Calculated properties

With r2SCAN+rVV10, we obtain for tetragonal Ba5Sb3H (space group I4/mcm) a V/N of 37.7 Å³ per atom.